Q: What does r2SCAN+rVV10 shifted to the HSE06 gap give for monoclinic UNpBr6 (No. 12)?
A: The computed blueshift of the absorption onset from the bandgap is 0.03 eV, the direct absorption onset at α = 10 μm⁻¹ is 3.22 eV, the absorption coefficient at 589 nm from direct transitions is 0.00 per μm and the limiting efficiency of a 0.5-micrometre-thick solar cell based on the direct absorption spectrum is 9.1 %.

Task: estimate the r2SCAN+rVV10 shifted to the HSE06 gap result for triclinic C15H11NO2S6 (No. 2).
Answer: computed blueshift of the absorption onset from the bandgap 0.05 eV, direct absorption onset at α = 10 μm⁻¹ 3.21 eV, absorption coefficient at 589 nm from direct transitions 0.00 per μm and limiting efficiency of a 0.5-micrometre-thick solar cell based on the direct absorption spectrum 9.9 %

Q: What does r2SCAN+rVV10 shifted to the HSE06 gap give for monoclinic RbTlOsCl6 (No. 5)?
A: The computed blueshift of the absorption onset from the bandgap is 0.01 eV, the direct absorption onset at α = 10 μm⁻¹ is 3.22 eV, the absorption coefficient at 589 nm from direct transitions is 6.1 per μm and the limiting efficiency of a 0.5-micrometre-thick solar cell based on the direct absorption spectrum is 23.3 %.

Task: estimate the r2SCAN shifted to the HSE06 gap + spin-orbit coupling result for PaPdGeH (P3m1).
Answer: computed blueshift of the absorption onset from the bandgap 0.14 eV, direct absorption onset at α = 10 μm⁻¹ 0.56 eV, absorption coefficient at 589 nm from direct transitions 66 per μm and limiting efficiency of a 0.5-micrometre-thick solar cell based on the direct absorption spectrum 3.4 %